* Ba2TiOS3 (No. 71): DFT-PBEsol (remark: doubtful) one-third of the trace of the high-frequency dielectric tensor 8.591, mean long-wavelength refractive index 2.931
* Ca2HfTiO6 (P4/mcc): AK13 one-third of the trace of the high-frequency dielectric tensor 4.700, mean long-wavelength refractive index 2.168, extraordinary minus ordinary refractive index 0.054
* Ba2Ag2ZnO2S2 (No. 139): DFT-PBEsol (remark: doubtful) one-third of the trace of the high-frequency dielectric tensor 7.068, mean long-wavelength refractive index 2.659
* ScNbO4 (Cmmm), -0.8% uniaxial strain along [100]: HLE16 one-third of the trace of the high-frequency dielectric tensor 5.669, mean long-wavelength refractive index 2.381
* Ga2Si2S7 (C2/m): DFT-PBEsol (remark: doubtful) one-third of the trace of the high-frequency dielectric tensor 7.864, mean long-wavelength refractive index 2.804
* K2TaNbO6 (No. 8), uniaxial strain ∥ [001]: +1%: r2SCAN+D3(BJ)-ATM one-third of the trace of the high-frequency dielectric tensor 4.857, mean long-wavelength refractive index 2.204; vs measured: KTa0.5Nb0.5O3 (alloy): refractive index 2.275 (film, at 488 nm)
* C6Cl4BrNO (No. 4): r2SCAN+D3(BJ)-ATM (remark: doubtful) one-third of the trace of the high-frequency dielectric tensor 3.221, mean long-wavelength refractive index 1.795
* CuSnCl3 (Pm): DFT-PBEsol (remark: doubtful) one-third of the trace of the high-frequency dielectric tensor 4.579, mean long-wavelength refractive index 2.140
* Sr3ZrTi2O9 (No. 164): DFT-PBEsol one-third of the trace of the high-frequency dielectric tensor 5.660, mean long-wavelength refractive index 2.379, extraordinary minus ordinary refractive index -0.004
* cubic SrTiO3 (Pm-3m), -2.4% biaxial strain in the (111) plane: PBEsol+U one-third of the trace of the high-frequency dielectric tensor 5.786, mean long-wavelength refractive index 2.405, extraordinary minus ordinary refractive index 0.031; vs measured: unstrained SrTiO3 (Pm-3m): electronic permittivity 6.2 (from n squared); unstrained SrTiO3 (cubic perovskite, Pm-3m): refractive index 2.38 (at 633 nm, 298 K); unstrained SrTiO3 (phase not stated): size of the birefringence 0.001 (single crystal, 99% 18O-substituted, ferroelectric, approximate low-temperature maximum, zero field, rotating analyzer)
* Li3N (P6/mmm): DFT (LDA) one-third of the trace of the high-frequency dielectric tensor 5.763, mean long-wavelength refractive index 2.401; vs measured: refractive index 2.12 (at 589 nm)
* TiSiC2 (No. 186): DFT-PBEsol (remark: doubtful) one-third of the trace of the high-frequency dielectric tensor 15.13, mean long-wavelength refractive index 3.890
* Cu3VS3Te (No. 160): DFT-PBEsol (remark: doubtful) one-third of the trace of the high-frequency dielectric tensor 8.790, mean long-wavelength refractive index 2.965
* Al8P5Sb3 (No. 38): DFT-PBEsol (remark: doubtful) one-third of the trace of the high-frequency dielectric tensor 9.920, mean long-wavelength refractive index 3.150
* InAlN2 (P3m1): DFT-PBEsol (remark: doubtful) one-third of the trace of the high-frequency dielectric tensor 6.946, mean long-wavelength refractive index 2.636
* ZnSiO3 (No. 72), uniaxial strain ∥ [001]: -2%: AM05 one-third of the trace of the high-frequency dielectric tensor 2.640, mean long-wavelength refractive index 1.625; vs measured: unstrained ZnSiO3 (amorphous): refractive index 1.65 (at 589 nm)
* Cd2Be2SeTe3 (P3m1): DFT-PBEsol (remark: doubtful) one-third of the trace of the high-frequency dielectric tensor 8.242, mean long-wavelength refractive index 2.871
* Cs2PoI6 (No. 225), +4.5% equibiaxial strain in (110), other strain components zero: DFT-r2SCAN one-third of the trace of the high-frequency dielectric tensor 3.972, mean long-wavelength refractive index 1.993
* Hg2NI (No. 194): DFT-PBEsol (remark: doubtful) one-third of the trace of the high-frequency dielectric tensor 6.669, mean long-wavelength refractive index 2.583
* BaSiTe3 (C2/m): EV93 (remark: doubtful) one-third of the trace of the high-frequency dielectric tensor 7.317, mean long-wavelength refractive index 2.705
* K2TeO2F4 (No. 87): HLE16 one-third of the trace of the high-frequency dielectric tensor 1.937, mean long-wavelength refractive index 1.392, extraordinary minus ordinary refractive index 0.055
* LiVRhTl (No. 216): DFT-PBEsol (remark: doubtful) one-third of the trace of the high-frequency dielectric tensor 41.02, mean long-wavelength refractive index 6.404
* Zn2Al2N2SO (Pm): DFT-PBEsol (remark: doubtful) one-third of the trace of the high-frequency dielectric tensor 5.484, mean long-wavelength refractive index 2.342
* Ba2ZrPdO6 (No. 225): DFT-PBEsol (remark: doubtful) one-third of the trace of the high-frequency dielectric tensor 7.037, mean long-wavelength refractive index 2.653